| Formula | Space group | System | Method | Remark | Result |
|---|---|---|---|---|---|
| ScSb3Se2Te4 | - | two-dimensional (2D) nanosheet, +2.4% uniaxial strain in its plane, at right angles to a shortest lattice vector | DFT-HSE06 | - | theoretical direct gap Eg,dir 1.552 eV |
| SrMg2Sb2 | P-3m1 | - | PBEsol+D3(BJ) | - | effective mass of electrons 0.30 m0 |
| GeC | R-3m | - | GFN1-xTB (tight binding) | - | cell volume per atom 12.9 Å³ per atom |
| KVF6 | P42/mcm | - | PBE+U | - | cell volume per atom 16.8 Å³ per atom |
| La2CoNbS6 | P4/mmm | - | DFT-PBE | doubtful | largest local spin magnetic moment μ_spin 0.063 μ_B |
| LaGa2 | P6/mmm | - | DFT-r2SCAN | - | density of states N(E) averaged over approximately EF ± 0.2 eV 0.457 states/eV per atom; average band velocity magnitude at EF 5.228 10⁵ m/s |
| TiTaSi2 | R-3m | - | DFT-PBEsol | without LO-TO splitting | top zone-centre optical mode 396 cm^-1 |
| HfSi3C4 | P3m1 | - | DFT-PBEsol | - | mh* (harmonic average over directions) 0.377 m0 |